Calculated properties

r²SCAN predicts that LaNi2Au3 [Imm2] has an electrons per atom (filled shells, Au 5d) of 9.6 and a band centre from the Fermi level (filled shells, Au 5d) of -4.80 eV.
r²SCAN predicts that KIr(PO4)2 [C2/m] has an electrons per atom (filled shells, O 2p) of 4.9 and a band centre from the valence band top (filled shells, O 2p) of -3.64 eV.
r²SCAN predicts that hexagonal MnMg4B10 [No. 191] has an electrons per atom (filled shells, Mn 3d) of 5.5, a band centre from the Fermi level (filled shells, Mn 3d) of -3.11 eV, an electrons per atom (filled shells, B 2p) of 2.8 and a band centre from the Fermi level (filled shells, B 2p) of -4.24 eV.
r2SCAN+U predicts that monoclinic MnRbHP3O10 [No. 5] has an electrons per atom (filled shells, P 3p) of 1.1, a band centre from the valence band top (filled shells, P 3p) of -6.22 eV, an electrons per atom (filled shells, O 2p) of 5.0 and a band centre from the valence band top (filled shells, O 2p) of -3.72 eV.
r²SCAN gives rhombohedral InPtRu2Sc4 [No. 166] an electrons per atom (filled shells, Sc 3d) of 1.8, a band centre from the Fermi level (filled shells, Sc 3d) of -2.22 eV, an electrons per atom (filled shells, Ru 4d) of 7.5, a band centre from the Fermi level (filled shells, Ru 4d) of -2.00 eV, an electrons per atom (filled shells, Pt 5d) of 8.9 and a band centre from the Fermi level (filled shells, Pt 5d) of -4.08 eV.
r2SCAN+rVV10 gives triclinic C24H16Cd2N18 [No. 2] an electrons per atom (filled shells, Cd 4d) of 10, a band centre from the valence band top (filled shells, Cd 4d) of -6.78 eV, an electrons per atom (filled shells, C 2p) of 2.7, a band centre from the valence band top (filled shells, C 2p) of -5.56 eV, an electrons per atom (filled shells, N 2p) of 3.4 and a band centre from the valence band top (filled shells, N 2p) of -4.30 eV.
r²SCAN gives Ca3IrCu [Pmmn] an electrons per atom (filled shells, Ir 5d) of 8.8, a band centre from the Fermi level (filled shells, Ir 5d) of -1.94 eV, an electrons per atom (filled shells, Cu 3d) of 9.8 and a band centre from the Fermi level (filled shells, Cu 3d) of -2.91 eV.
r²SCAN predicts that eta′-Sn5Cu6 has an electrons per atom (filled shells, Cu 3d) of 9.7, a band centre from the Fermi level (filled shells, Cu 3d) of -3.64 eV, an electrons per atom (filled shells, Sn 5s) of 1.6, a band centre from the Fermi level (filled shells, Sn 5s) of -7.42 eV, an electrons per atom (filled shells, Sn 5p) of 2.9 and a band centre from the Fermi level (filled shells, Sn 5p) of -3.56 eV.
r²SCAN gives hexagonal Cr3NaSe3 [No. 176] an electrons per atom (filled shells, Cr 3d) of 4.9, a band centre from the valence band top (filled shells, Cr 3d) of -1.68 eV, an electrons per atom (filled shells, Se 4p) of 4.8 and a band centre from the valence band top (filled shells, Se 4p) of -3.23 eV.
r2SCAN+rVV10 predicts that rhombohedral PbNa3K3Cl8 [No. 166] has an electrons per atom (filled shells, K 3p) of 6.0, a band centre from the valence band top (filled shells, K 3p) of -12.01 eV, an electrons per atom (filled shells, Pb 6s) of 1.9, a band centre from the valence band top (filled shells, Pb 6s) of -5.79 eV, an electrons per atom (filled shells, Pb 6p) of 1.3 and an electrons per atom (filled shells, Cl 3p) of 5.7.
r2SCAN+U+rVV10 predicts that monoclinic CuKCsBr4 [No. 11] has an electrons per atom (filled shells, Br 4p) of 5.6 and a band centre from the valence band top (filled shells, Br 4p) of -1.51 eV.
r²SCAN predicts that LaNiP [P63/mmc] has an electrons per atom (filled shells, La 5d) of 2.2, an electrons per atom (filled shells, La 4f) of 0.2, a band centre from the Fermi level (filled shells, La 4f) of -1.96 eV, an electrons per atom (filled shells, Ni 3d) of 8.9, a band centre from the Fermi level (filled shells, Ni 3d) of -1.88 eV and an electrons per atom (filled shells, P 3p) of 3.9.
r2SCAN+rVV10 gives tetragonal In3SbSe2 [No. 139] an electrons per atom (filled shells, In 5s) of 1.3, a band centre from the Fermi level (filled shells, In 5s) of -4.99 eV, an electrons per atom (filled shells, In 5p) of 1.5, an electrons per atom (filled shells, Sb 5s) of 1.5, a band centre from the Fermi level (filled shells, Sb 5s) of -9.41 eV and an electrons per atom (filled shells, Sb 5p) of 3.4.
r2SCAN+rVV10 predicts that rhombohedral CdHgTeS [No. 160] has an electrons per atom (filled shells, Hg 5d) of 10, a band centre from the Fermi level (filled shells, Hg 5d) of -7.13 eV, an electrons per atom (filled shells, Cd 4d) of 10, a band centre from the Fermi level (filled shells, Cd 4d) of -8.92 eV, an electrons per atom (filled shells, Te 5s) of 1.9 and a band centre from the Fermi level (filled shells, Te 5s) of -11.35 eV.
r2SCAN+U predicts that rhombohedral FeLaO3 has an electrons per atom (filled shells, O 2p) of 5.0 and a band centre from the valence band top (filled shells, O 2p) of -2.53 eV.
r²SCAN predicts that tetragonal InPtBiO6 [No. 102] has an electrons per atom (filled shells, Bi 6s) of 1.1, a band centre from the Fermi level (filled shells, Bi 6s) of -9.76 eV, an electrons per atom (filled shells, Bi 6p) of 1.1, a band centre from the Fermi level (filled shells, Bi 6p) of -4.93 eV, an electrons per atom (filled shells, Pt 5d) of 7.5 and a band centre from the Fermi level (filled shells, Pt 5d) of -3.86 eV.
r2SCAN+rVV10 gives tetragonal Ba4AsP2 [No. 122] an electrons per atom (filled shells, Ba 5p) of 6.0, a band centre from the Fermi level (filled shells, Ba 5p) of -12.78 eV, an electrons per atom (filled shells, As 4s) of 1.8, a band centre from the Fermi level (filled shells, As 4s) of -8.79 eV, an electrons per atom (filled shells, As 4p) of 4.8 and a band centre from the Fermi level (filled shells, As 4p) of -0.76 eV.
r²SCAN gives orthorhombic ScMgAg2F7 [No. 44] an electrons per atom (filled shells, Ag 4d) of 10, a band centre from the valence band top (filled shells, Ag 4d) of -0.86 eV, an electrons per atom (filled shells, Sc 3d) of 1.0, a band centre from the valence band top (filled shells, Sc 3d) of -4.80 eV, an electrons per atom (filled shells, F 2p) of 5.7 and a band centre from the valence band top (filled shells, F 2p) of -3.97 eV.
r²SCAN gives orthorhombic Ga4ZrSc [No. 44] an electrons per atom (filled shells, Ga 4p) of 2.3 and a band centre from the Fermi level (filled shells, Ga 4p) of -3.54 eV.
r²SCAN gives tetragonal Ga6TiSc [No. 123] an electrons per atom (filled shells, Ga 4p) of 2.1 and a band centre from the Fermi level (filled shells, Ga 4p) of -4.34 eV.
r2SCAN+rVV10 gives monoclinic MgPb2Br6 [No. 12] an electrons per atom (filled shells, Pb 6s) of 2.0, a band centre from the valence band top (filled shells, Pb 6s) of -6.40 eV, an electrons per atom (filled shells, Pb 6p) of 1.4, an electrons per atom (filled shells, Br 4p) of 5.5 and a band centre from the valence band top (filled shells, Br 4p) of -1.60 eV.
r²SCAN gives monoclinic RuRbCsO4 [No. 11] an electrons per atom (filled shells, O 2p) of 4.8 and a band centre from the valence band top (filled shells, O 2p) of -3.66 eV.
r²SCAN predicts that orthorhombic AgYLa2S5 [No. 36] has an electrons per atom (filled shells, S 3p) of 4.7 and a band centre from the valence band top (filled shells, S 3p) of -3.02 eV.
r2SCAN+rVV10 predicts that C11H11N3S2 [P-1] has an electrons per atom (filled shells, C 2p) of 2.7, a band centre from the valence band top (filled shells, C 2p) of -5.36 eV, an electrons per atom (filled shells, H 1s) of 0.7, a band centre from the valence band top (filled shells, H 1s) of -5.88 eV, an electrons per atom (filled shells, N 2p) of 3.3 and a band centre from the valence band top (filled shells, N 2p) of -5.07 eV.